1. Cd₃MgO₄ (Pm-3m, #221): r²SCAN (remark: doubtful: it includes the strain energy of another functional's geometry) energy of mixing ΔE_mix (reference states: MgO and CdO, both in space group Fm-3m) 106.3 meV/atom
2. (11-20) AlIn₂As₃ surface (P3m1, #156), 4.2 Å thick film: HSE06@PBE ionization energy 5.63 eV
3. schiavinatoite (BNbO₄), (110) slab, 8.9 Å thick film: PBE ionization energy 7.87 eV
4. (10-10) Al₂Ti₄CN surface (P-3m1, #164), 13.1 Å thick film: PBE work function 3.77 eV
5. SnTiS₃Se (P3m1, #156): HSE06 calculated maximum gap around the Fermi energy 0.594 eV, calculated energy of the lowest unoccupied state relative to the highest occupied state 0.594 eV
6. GaIn₃P₄ (Amm2, #38): MACE-MPA-0 (machine-learned potential) mean atomic volume 25.3 A^3/atom
7. RbC8 (P6/mmm): MACE-MPA-0 (machine-learned potential) min. optical phonon freq. at Γ (imag. as negative) -114.7 cm⁻¹
8. (0001) alpha-quartz silica surface (P3₂21, #154), 9.1 Å thick film: PET-OMat-S (machine-learned potential) surface energy γ 2.24 J/m² [lab value: SiO2 (quartz, P3121): mean surface energy = 0.78 J/m² (powder)]